DFT-PBEsol run on Nb₃Se₄ (P6₃/m) finished: compression modulus = 86 GPa
DFT-r2SCAN run on ZrWMo (Imma) finished: compression modulus = 210 GPa
r²SCAN+rVV10 run on CdI2-type magnesium chloride finished: compression modulus = 24 GPa
DFT-r2SCAN run on AgAu5Ga (P4/mmm) finished: compression modulus = 128 GPa
DFT-r2SCAN run on Tl2Ru2O7 (Fd-3m) finished: compression modulus = 174 GPa
DFT-r2SCAN run on Ga₄In₂O₉ (C2/m) finished: compression modulus = 162 GPa
DFT-r2SCAN run on MgPrGe (I4/mmm) finished: compression modulus = 64 GPa
r²SCAN+U+rVV10 run on ZrGeO₃ (R-3) finished: compression modulus = 43 GPa
r²SCAN+rVV10 run on Er₇LaNa₂₄Br₄₈ (P-1) finished: compression modulus = 21 GPa
DFT-r2SCAN run on Ti₈Sb (R-3) finished: compression modulus = 106 GPa
r²SCAN+U run on Zn16W7MoO32 (C2) finished: compression modulus = 92 GPa
r²SCAN+U run on WTi₂O₆ (P2₁/c) finished: compression modulus = 229 GPa